Computed values

With r2SCAN meta-GGA, we obtain for the (100) surface of RuRh4Pt4 [I4/mmm] (16.3 Å film) an average nearest-neighbour interatomic distance of 2.634 Å, a slab thickness between the outermost nuclei of 14.84 Å and a shortest nearest-neighbor distance of 2.558 Å.
Calculations on a 2D form of Mn₂NiO₈ [P3̄, #147] (3 monolayers) with r2SCAN+rVV10 yield an average nearest-neighbour interatomic distance of 1.628 Å, a z_max − z_min of the atomic positions of 20.11 Å and an average interlayer spacing of 6.801 Å.